Computed values

compound & space group & theory & result \\
\hline
PtZn2Si & P63/mmc & PET-OMat-S (machine-learned potential) & shear modulus (Hill average) 36.32 GPa; Young's modulus (Hill average) 99.53 GPa; elastic constant C11 212.3 GPa; elastic constant C12 154.7 GPa; elastic constant C13 55.66 GPa; elastic constant C33 211.8 GPa \\
In2SiO5 & Cmcm & PET-OMAD-S (machine-learned potential) & volume 12.2 Å³/atom \\